Computed values

MnIr<sub>4</sub>Ge<sub>6</sub> (space group I-42m, tetragonal) by vdW-DF-cx (remark: not the ground state) => density of states within about 0.4 eV of the Fermi energy 0.270 states/eV per atom, degree of spin polarisation around E<sub>F</sub> -23.98 %, largest single-site spin moment (m<sub>max</sub>) 4.112 μ_B
MgNiZn<sub>10</sub> (space group Imm2, orthorhombic), on the lattice of NiPdZn10 by r2SCAN meta-GGA => density of states within about 0.4 eV of the Fermi energy 0.198 states/eV per atom
Y4SnPTe2 (space group Cmmm), P2/m order with 62% unlike pairs by r2SCAN meta-GGA => density of states within about 0.4 eV of the Fermi energy 0.328 states/eV per atom, energy per atom referenced to the P2/m-ordered phase with 46% unlike pairs 59.62 meV/atom
Ag2CuSbSe4 (space group Amm2) by DFT (PBEsol) => density of states within about 0.4 eV of the Fermi energy 0.522 states/eV per atom, energy per atom referenced to the I-42m atomic arrangement 20.58 meV/atom
CeY<sub>3</sub>Rh<sub>4</sub>P<sub>4</sub> (space group C2, monoclinic) by vdW-DF2 (remark: doubtful: the average over energy may be far from the value at the Fermi level itself, and can even change the other way) => density of states within about 0.4 eV of the Fermi energy 1.039 states/eV per atom
VWS₃Se (space group P3m1) by DFT (PBEsol) => density of states within about 0.4 eV of the Fermi energy 0.290 states/eV per atom, degree of spin polarisation around E<sub>F</sub> -25.26 %, largest single-site spin moment (m<sub>max</sub>) 0.948 μ_B
CaPdGe (space group P21/c), on the lattice of CaPdSi by r2SCAN meta-GGA => density of states within about 0.4 eV of the Fermi energy 0.375 states/eV per atom, Voigt–Reuss–Hill shear modulus 30.98 GPa, E<sub>VRH</sub> 82.54 GPa, ν<sub>VRH</sub> 0.332, longitudinal sound velocity v<sub>l</sub> (polycrystalline) 4.462 km s⁻¹, isotropic aggregate V<sub>S</sub> 2.237 km s⁻¹
Co2PtNi8 (space group C2/m) by optPBE-vdW => density of states within about 0.4 eV of the Fermi energy 1.335 states/eV per atom, degree of spin polarisation around E<sub>F</sub> -59.50 %, largest single-site spin moment (m<sub>max</sub>) 1.726 μ_B
Re2Sn2S7Se (space group P3m1) by PBEsol+SOC => density of states within about 0.4 eV of the Fermi energy 0.481 states/eV per atom, largest single-site spin moment (m<sub>max</sub>) 0.758 μ_B, largest orbital moment magnitude on any atom 0.222 μ_B
NiIn (space group Cmmm, orthorhombic), at 9 GPa by TM => density of states within about 0.4 eV of the Fermi energy 0.454 states/eV per atom
HfZrV<sub>6</sub>Ge<sub>4</sub> (space group Amm2, orthorhombic), +2.4% biaxial strain in the (001) plane by mBEEF (remark: doubtful: the average over energy may be far from the value at the Fermi level itself, and can even change the other way) => density of states within about 0.4 eV of the Fermi energy 0.534 states/eV per atom
silicon ditelluride (space group Pa-3, cubic), +1.6% uniaxial strain along [111], other dimensions held by OFR2 => density of states within about 0.4 eV of the Fermi energy 0.596 states/eV per atom
TiCr<sub>2</sub>Ag<sub>9</sub> (space group P4/mmm, tetragonal), on the lattice of TiCr2Pt9 by DFT-LDA => density of states within about 0.4 eV of the Fermi energy 0.598 states/eV per atom, degree of spin polarisation around E<sub>F</sub> 7.98 %, largest single-site spin moment (m<sub>max</sub>) 3.759 μ_B
Sr<sub>6</sub>AlGaO<sub>2</sub> (space group I4/mmm, tetragonal) by r2SCAN meta-GGA => density of states within about 0.4 eV of the Fermi energy 0.665 states/eV per atom
W<sub>3</sub>MoSe<sub>4</sub>Te<sub>4</sub> (space group Pm, monoclinic), +3% biaxial strain in the (001) plane by r²SCAN+rVV10 => density of states within about 0.4 eV of the Fermi energy 0.294 states/eV per atom
C<sub>18</sub>H<sub>10</sub>Cl<sub>2</sub>Sb<sub>2</sub>O<sub>4</sub> (space group P2<sub>1</sub>/c, monoclinic) by PBEsol+D3(BJ) => density of states within about 0.4 eV of the Fermi energy 0.058 states/eV per atom